Computed values

At the HSE06-D3(BJ)//r²SCAN+rVV10 level, the etch reaction AlF3(s) + 2 Hacnac(g) → AlF(acnac)2(g) + 2 HF(g) (acnac = 4-iminopent-2-en-2-olate) of periodic bulk crystal of AlF3 (R-3c) (remark: only r2SCAN+rVV10 has a lab check's verdict) shows an energy change of the overall reaction per etched atom of 2.23 eV.
According to r²SCAN, cadmium selenide (CdSe) (P6_3mc, #186) (hexagonal wurtzite, tensile loading parallel to [10-10], cell otherwise free to deform) has a ΔV/V_0 at 22.5% tensile strain of 11.4 %.